First-principles data

When LiNbO3-type lithium tantalate (initial space group R3c) is calculated with revPBE, the ΔE relative to C2/c is -20.87 meV per atom.
When R-niobia (C2/m, no. 12) is calculated with r²SCAN (remark: doubtful: it includes the strain energy of another functional's geometry), the ΔE relative to C2/c is 15.23 meV per atom.
When SiO2 (P6222) is calculated with GGA-PBEsol, the ΔE relative to C2/c is 6.59 meV per atom.